First-principles data

cubic In2O3, F substitutional on O paired with a C substitutional on O (FO–CO), defect charge of +1
functional: r²SCAN
remark: such values missed their lab check, which had only other elements
initial-state In 3d binding-energy shift from the perfect crystal (one atom 3.7 Å from the defect's centre): 0.33 eV
initial-state In 3d binding-energy shift from the perfect crystal (one atom 5.6 Å from the defect's centre): 0.60 eV